Relaxed structures from a DFT study of the reaction Si3H8* → SiH3SiHSiH3* + H* on Co/Si-terminated CoSi(100) precovered with 8.5 Cl per nm²

They can include metastable forms and reference structures, such as a clean host or a free molecule. Learned potentials proposed many of the starting structures, and made any amorphous part.

A slab (Cl10Co48Si48), relaxed in rev-vdW-DF2 with the first 48 atoms held:
106
Lattice="12.4992 0 0 -3.1248 9.3744 0 0 0 25" pbc="T T F"
Co 0 2.219 6
Co 6.25 2.219 6
Co 3.125 5.344 6
Co 9.374 5.344 6
Co 0 8.469 6
Co 6.25 8.469 6
Si 0.983 0 6.055
Si 7.232 0 6.055
Si 4.107 3.125 6.055
Si 10.357 3.125 6.055
Si 0.983 6.25 6.055
Si 7.232 6.25 6.055
Si 4.687 0.58 6.874
Si 10.937 0.58 6.874
Co 2.468 1.562 6.929
Co 8.718 1.562 6.929
Si 1.562 3.704 6.874
Si 7.812 3.704 6.874
Co -0.657 4.687 6.929
Co 5.593 4.687 6.929
Si -1.562 6.829 6.874
Si 4.687 6.829 6.874
Co 2.468 7.812 6.929
Co 8.718 7.812 6.929
Co 4.687 2.468 8.21
Co 10.937 2.468 8.21
Co 1.562 5.593 8.21
Co 7.812 5.593 8.21
Co -1.562 8.718 8.21
Co 4.687 8.718 8.21
Si 0.58 1.562 8.264
Si 6.829 1.562 8.264
Si 3.704 4.687 8.264
Si 9.954 4.687 8.264
Si 0.58 7.812 8.264
Si 6.829 7.812 8.264
Co 5.344 0 9.139
Co 11.594 0 9.139
Si 3.125 0.983 9.084
Si 9.374 0.983 9.084
Co 2.219 3.125 9.139
Co 8.469 3.125 9.139
Si 0 4.107 9.084
Si 6.25 4.107 9.084
Co -0.906 6.25 9.139
Co 5.344 6.25 9.139
Si 3.125 7.232 9.084
Si 9.374 7.232 9.084
Co 0.008 2.225 10.408
Co 6.274 2.201 10.399
Co 3.149 5.358 10.406
Co 9.357 5.352 10.436
Co 0.015 8.463 10.414
Co 6.253 8.464 10.438
Si 4.115 3.114 10.453
Si 10.348 3.125 10.493
Si 0.981 6.248 10.48
Si 7.231 6.251 10.52
Si 4.125 9.346 10.509
Si -2.14 9.356 10.48
Si 4.703 0.529 11.305
Co 2.489 1.521 11.299
Co 8.738 1.525 11.308
Si 1.592 3.686 11.287
Si 7.815 3.662 11.309
Co 5.586 4.632 11.324
Co -0.631 4.651 11.335
Co 2.502 7.796 11.323
Co 8.76 7.808 11.313
Si 10.917 0.552 11.367
Si -1.593 6.808 11.357
Si 4.726 6.765 11.373
Co 4.703 2.422 12.512
Co 11.005 2.474 12.58
Co 7.717 5.505 12.643
Co 1.609 5.612 12.57
Co -1.421 8.765 12.607
Si 6.845 1.513 12.709
Si 0.612 1.554 12.711
Si 9.919 4.767 12.747
Si 6.941 7.854 12.734
Co 4.706 8.627 12.682
Si 3.728 4.631 12.765
Si 0.619 7.753 12.784
Co 2.23 3.055 13.394
Co 8.51 3.051 13.393
Si 3.228 0.935 13.549
Si 0.139 4.006 13.515
Co -0.907 6.182 13.453
Si 3.126 7.123 13.532
Co 2.183 9.251 13.532
Co 8.619 9.304 13.514
Si 6.272 3.805 13.645
Co 5.392 6.085 13.556
Si 9.958 1.476 14.298
Si -2.442 7.662 14.265
Cl 5.348 9.309 14.83
Cl 7.374 6.283 14.856
Cl 2.463 1.863 15.406
Cl -0.495 4.898 15.416
Cl 3.981 6.392 15.411
Cl 11.439 0.689 15.697
Cl 9.035 2.986 15.654
Cl 5.735 3.448 15.653
Cl 2.046 9.19 15.689
Cl -2.214 7.654 16.339
